First-principles data

1. rhombohedral AlB3N3As (space group R3m): PET-OMAD-S (machine-learned potential) (remark: without LO-TO splitting) top optical phonon 1120 cm-1
2. rhombohedral InAl4PAs4 (space group R3m): SevenNet-l3i5 (machine-learned potential) (remark: without LO-TO splitting) top optical phonon 400 cm-1
3. NaLiSeO4 (space group F-43m): MN15-L mean electron mass 0.74 m_e
4. TlVTe3 (space group C2221): MACE-MPA-0 (machine-learned potential) lowest optical phonon at the zone centre (negative if imaginary) -26.33 cm⁻¹
5. La2ScRhZn2 (space group I4/mmm): r2SCAN density of states within about 0.4 eV of the Fermi level 0.812 states/eV per atom, highest zone-centre vibration of the computed cell 181.8 cm⁻¹
6. orthorhombic TaMoCo2 (space group Cmmm): r2SCAN volume 13 Å³/atom
7. tetragonal InAlP2 (space group I-42d): r2SCAN lowest optical phonon at the zone centre (negative if imaginary) 86.13 cm⁻¹
8. tetragonal ZrGa2Al3 (space group P-4m2): PBEsol lowest optical phonon at the zone centre (negative if imaginary) 88.30 cm⁻¹
9. Al4PAs3 (space group P-4m2), +2% biaxial strain in the (001) plane: PBEsol volume 23 Å³/atom
10. cubic AlB3N4 (space group P-43m), under uniaxial strain of -1.5% in the [111] direction: PBEsol lowest optical phonon at the zone centre (negative if imaginary) 452.2 cm⁻¹, mean lattice thermal conductivity at 300 K 153.7 W/(m K), lattice thermal conductivity across the c axis at 300 K 147.9 W/(m K), lattice thermal conductivity along the c axis at 300 K 165.5 W/(m K), mean lattice thermal conductivity at 300 K with a single isotope of each element 162.3 W/(m K)
11. Ba2IrZnN (space group P4/mmm): PBEsol lattice constant a 5.699 Å, lattice constant c 3.754 Å, density 7.440 g/cm³, mean distance to the nearest neighbour 2.573 Å
12. Sr3Hf3Sb2P4 (space group P-1): HSE06 density of states within about 0.4 eV of the Fermi level 0.118 states/eV per atom, shear modulus (Hill average) 45.85 GPa, Young's modulus (Hill average) 112.7 GPa, Poisson's ratio (Hill average) 0.229, longitudinal speed of sound in a polycrystal 4.501 km/s, transverse speed of sound in a polycrystal 2.668 km/s
13. trigonal CaSn2Se3 (space group P-3m1): MACE-MPA-0 (machine-learned potential) shear modulus (Hill average) 22.78 GPa, Young's modulus (Hill average) 58.90 GPa, elastic constant C11 76.01 GPa, elastic constant C12 27.96 GPa, elastic constant C13 37.60 GPa, elastic constant C33 68.45 GPa
14. CaLaZr2O6 (space group R32): HSE06 energy of formation -3.3 eV/atom
15. CrB-type TaB, applied [100]–[010] shear of +3%: HSE03 lowest optical phonon at the zone centre (negative if imaginary) 165.8 cm⁻¹
16. rhombohedral AgScSe2 (space group R-3m): optB88-vdW volume 26 Å³/atom
17. trigonal Cd5ZnTe6 (space group P3m1): PBEsol volume 33 Å³/atom
18. rhombohedral Sr4Te3 (space group R-3m), pressure: 1 GPa: HSE06 calculated band gap 0.0 eV
19. cubic Ba2RuZnO6 (space group Fm-3m), under uniaxial strain of +1% in the [111] direction: r2SCAN (remark: not the ground state; without LO-TO splitting) top optical phonon 711 cm-1
20. monoclinic LiVF6 (space group C2/m), under uniaxial strain of +2.4% in the [001] direction: r2SCAN (remark: doubtful: two programs disagree under PBEsol) uniaxial stress, positive in tension 0.659 GPa
21. tetragonal SrRhGa (space group P4/nmm), +1.5% biaxial strain in (001), no Poisson relaxation: HISS lowest optical phonon at the zone centre (negative if imaginary) 90.40 cm⁻¹
22. rhombohedral KCu4P3 (space group R-3m): r2SCAN lowest optical phonon at the zone centre (negative if imaginary) 68.34 cm⁻¹
23. tetragonal YTiRuAg (space group P4mm): HSE06 volume 19 Å³/atom
24. trigonal SrSbAs (space group P3m1): PBEsol density of states within about 0.2 eV of the Fermi level 0.221 states/eV per atom, Drude plasma energy (mean over directions) 2.856 eV, Drude plasma energy (in the basal plane) 3.426 eV, resistivity times mean free path, ρλ (mean over directions) 50.31 10⁻¹⁶ Ω m², resistivity times mean free path, ρλ (in the basal plane) 35.71 10⁻¹⁶ Ω m²
25. cubic MgHfAuZn (space group F-43m): PBEsol+SOC density of states within about 0.2 eV of the Fermi level 0.352 states/eV per atom, mean Fermi velocity 6.665 10⁵ m/s, shear modulus (Hill average) 47.01 GPa, Young's modulus (Hill average) 124.5 GPa, elastic constant C11 150.8 GPa, elastic constant C12 101.2 GPa
26. hexagonal Ti3Cu4Sn2 (space group P-62m): HSE06 calculated band gap 0.0 eV
27. monoclinic CsK2H6N3 (space group Cm): RPA@r²SCAN energy of formation -0.3 eV/atom
28. orthorhombic Zr3Mg (space group Pmmm), at the lattice parameters of Zr3Zn: r2SCAN density of states within about 0.2 eV of the Fermi level 0.913 states/eV per atom, Drude plasma energy (mean over directions) 4.120 eV, resistivity times mean free path, ρλ (mean over directions) 12.45 10⁻¹⁶ Ω m²
29. orthorhombic Pd4Pt2Ge3 (space group Amm2): AM05 (remark: doubtful: it includes the strain energy of another functional's geometry) energy of formation -0.5 eV/atom
30. triclinic La2YTl3S3TeSe2 (space group P1): r2SCAN volume 31 Å³/atom
31. AuAlS2 (space group C2/c), -1.5% biaxial strain in the (001) plane: r2SCAN calculated smallest direct gap 1.589 eV
32. rhombohedral Ti3Mo3SnGe (space group R3): r2SCAN density 8.019 g/cm³, mean distance to the nearest neighbour 2.542 Å, lattice constant a 7.167 Å, lattice constant c 8.699 Å, mean distance from the Ti site to its 14 nearest neighbours 2.943 Å